Calculated properties

r²SCAN with HSE06 band edges gives As-site Mo (Mo_As) in cristobalite-type boron arsenate a FWHM at 300 K of the luminescence from hole capture by a centre of charge 0 of 0.85 eV. r²SCAN+rVV10 with HSE06 band edges gives As-site O (O_As) in As2 Mg1 Sr2 (#36) (site at 0 0.17 0.73, multiplicity 4, Wyckoff letter a) a FWHM at 300 K of the luminescence from hole capture by a centre of charge 0 of 0.37 eV. r²SCAN with HSE06 band edges gives Nb-site Ti (Ti_Nb) in M-yttrium niobate (remark: further charges may be stable) a free-to-bound emission linewidth at 300 K (electron capture in charge state 0) of 0.67 eV. r²SCAN with HSE06 band edges predicts that Mg-site Dy (Dy_Mg) in niningerite (magnesium sulfide) (remark: further charges may be stable) has a FWHM at 300 K of the luminescence from hole capture by a centre of charge 0 of 0.38 eV.